* Cu5AgO2 (space group Cm): DFT (PBEsol) (remark: doubtful: the cell and its end members may not have kept one structure) excess enthalpy over a mechanical mixture of P-31m Ag3O and P-31m Cu3O 8.766 meV per atom